Crystal  Space group  Theory  B0 [GPa]
Mg3Zn3S2Se2Te2  P1  MACE-MPA-0 (machine-learned potential)  47
Ga2Al4P3As3  P3m1  PET-MAD-S 1.6 (machine-learned potential)  74
SnHfO3  R3m  DFT-PBEsol  134
Zn3Cd2In2S8  F222  DFT-PBEsol  53
SmAg2In  I4/mmm  SevenNet-l3i5 (machine-learned potential)  73
CuHg2BSe2S2  Pmn21  DFT-PBEsol  72
Hf2SiGe  Amm2  DFT-PBEsol  150
BaSrCdB2O6  Cm  DFT-PBEsol  92
NbW2C2N  Amm2  PET-OMAD-S (machine-learned potential)  344
Hf2NbAs  P4/mmm  hybrid DFT (HSE06)  144
CdPbN2  I-42d  PET-MAD-S 1.6 (machine-learned potential)  103
ordered Mg0.5Zn0.5BeSeS  P2  PBEsol+U  73
In2ZrN2  R-3m  rVV10  49
Fr2PdH6  Fm-3m  DFT-PBEsol  13
ScInTe2  P63/mmc  MACE-MPA-0 (machine-learned potential)  28
SrLiAuGeS2Se2  P1  DFT-PBEsol  36